DFT results

InAs (F-43m) with Sc on 3.12% of the In sites (5.6×10²⁰ cm⁻³) (periodic array of neutral dopants, at the undoped r2SCAN+rVV10 lattice, no spin-orbit coupling) was studied in TASK on r2SCAN geometries (remark: the same calculation in HSE06 missed its lab check), where its calculated bandgap shift upon doping, measured between the host-like band edges equals 0.177 eV.
La,Ta-codoped polar orthorhombic ZrO2 (Pca2₁) with 6.25% La and 6.25% Ta on the cation sites (clamped to the polar phase's (001) plane at -2% biaxial strain, in its own lowest orientation, one quasi-random Zr28La2Ta2O64 cell) was studied in PBEsol (remark: not checked against measurements), where its relative energy with respect to the ferroelectric Pca2_1 film equals -21.2 meV per formula unit.
Within r²SCAN, a Zn atom (bonded to 5 O; 3.86 Å from the defect) at an O vacancy holding one H (charge +1; as H on metal; the missing O was bonded to 3 Ga; nearest metals Ga at 1.7 Å, Ga at 2.7 Å, Ga at 2.8 Å, Ga at 3.1 Å and Ga at 3.4 Å) in Ga-Zn-O in the amorphous phase (Ga:Zn at. ratio 5:1) (remark: such values missed their lab check; a learned potential made the glass) is found to have a nuclear quadrupole coupling constant C_Q of ⁶⁷Zn of -11.0 MHz and a quadrupolar asymmetry parameter ηQ of 0.56.
A suspended 0.66 nm diameter [2-1-10]-oriented nanowire of trigonal Al3 Ni2 (P-3m1, trigonal) (10 atoms per repeat, as Al6Ni4, 300 K, current along the wire) was studied in PBEsol on rescaled r2SCAN geometries (remark: not checked against measurements), where its ballistic Landauer conductance equals 4.26 G₀, its G_ballistic/A equals 0.979 ×10¹⁵ S/m², its (G_bal/A)/(G_bal/A)_bulk equals 1.64 and its relative conductivity σ/σ_bulk (constant-τ approximation, same τ for both) equals 1.02.
an additional ruthenium atom in the amorphous GeO2 matrix (charge 0, mean over cells' lowest sites) was studied in DD-PBE0 on r2SCAN geometries (remark: not checked against measurements; a learned potential made the glass), where its solution energy relative to a free Ru atom equals -2.11 eV.
An O atom (bonded to 3 In and 1 Ga; 3.13 Å from the defect) at an O vacancy holding two H (charge +2; as one H on metal and a hydroxyl; the missing O was bonded to 1 In and 2 Ga; nearest metals Ga at 1.8 Å, Ga at 1.9 Å, In at 2.3 Å, Ga at 3.1 Å and Ga at 3.3 Å) in amorphous In-Ga oxide (In:Ga = 1:5) was studied in HSE06 on r2SCAN geometries (remark: such values missed their lab check; a learned potential made the glass), where its ¹⁷O NMR quadrupolar coupling parameter C_Q equals 2.52 MHz.
Within r²SCAN, an O atom (bonded to 2 Ga and 1 Zn; 3.51 Å from the defect) at interstitial H (charge +1; as a hydroxyl; nearest metals Ga at 2.4 Å, Zn at 2.5 Å, Zn at 2.6 Å, Ga at 2.8 Å and Ga at 3.1 Å) in Ga-Zn-O in the amorphous phase (Ga:Zn at. ratio 2:1) (remark: such values missed their lab check; a learned potential made the glass) is found to have a ¹⁷O NMR quadrupolar coupling parameter C_Q of 5.03 MHz and a quadrupolar asymmetry parameter ηQ of 0.31.
the aqueous cleavage of the Ti-N bond of Ti(OOH)(OH)2-NHTi(OH)3 (a cluster model of titanium nitride in peroxide) by HCl (3 further explicit waters, etchant at 1 mol/L, its parts already together, a path on which the metal first binds the new group) was studied in LC-ωPBE-D3(BJ)/SMD//B3LYP-D4 (remark: this method missed its lab check; no saddle was found, so a constrained structure stands in for it; includes the metal's uptake of water; the metal may hold too few waters; forms with a further bridge, which can be much lower, were left out), where its Gibbs free energy change ΔG on going from the separated reactants to the second TS (Ti–N scission) at 25 °C equals 3.2 kJ mol⁻¹.
Within r²SCAN, Zn at the coincidence interface of Ru(0001) with O-terminated α-quartz SiO2(0001) (substituting for Ru 0.7 Å from the interface plane, one solute atom per 0.82 nm², matched at 13:4 surface cells, rotated by 13.9°, SiO2 strained by -0.9% and -0.9%) (remark: not checked against measurements; an idealized interface, with no sites tried inside the SiO2; may depend strongly on the coverage) is found to have a solute segregation energy, referenced to a substitutional site in bulk Ru (negative values favour segregation) of -0.93 eV.
A pair made of a N-for-O substitution and a Ta-for-Zr substitution in monoclinic zirconium(IV) oxide (P21/c, monoclinic) (in its lowest form at each charge) was studied in DD-r2SCAN (remark: not checked against measurements), where its defect relaxation volume for q = 0 equals -2.6 Å^3, its dE_f/dε for biaxial strain in the (001) plane, tension positive, q = 0 equals 73 meV/% and its strain derivative of the defect formation energy under uniaxial tension along [100], charge state 0 equals 13 meV/%.
subsurface interstitial H under the ferromagnetic Ni(100) surface (1.8 H atoms/nm², most stable site up to 2.15 Å deep) was studied in rev-vdW-DF2, where its Δr_max (host atoms) equals 0.07 Å and its host-lattice distortion energy E_dist equals 0.07 eV.
C on O's site next to La on Hf's site in monoclinic HfO2 (P21/c) (on the O site with 3 Hf neighbours at a mean 2.08 Å, net spin 0 μB at charge +3 and 1 μB at charge +2) was studied in HSE06 (remark: it has rearranged away from the named sites; the host also self-traps holes; such barriers missed their lab check, and real ones can be far lower), where its hole capture barrier Eb (classical, CCD, initial charge state q = +2) equals 0.39 eV and its Marcus barrier for hole capture in charge state +2 equals 0.47 eV.